surface obtained by adding 4.4 Cl atoms per nm² to bare Al(110), recoil ejection of AlCl from the surface, kick along the outward normal to the group fragment of 1 Al and 1 Cl as a whole with ligands that it shared with its neighbours, which has 7 Al-Al, 1 Al-Cl and 1 Cl-Al bonds to the surface and whose Al lies 2.12 Å below the highest atom, 0.90 nm² cell at 0 K by r²SCAN -> average Al-Al bond length to the surface before the kick 2.85 angstrom, initial length of the Al–Cl bond to the surface 2.48 angstrom, initial length of the Cl–Al bond to the surface 2.27 angstrom, d(Al-Cl) within the group, prior to the kick 2.47 angstrom, net Bader charge on the group before the kick -0.20 e, QTAIM charge of the kicked Al atom prior to the kick 0.66 e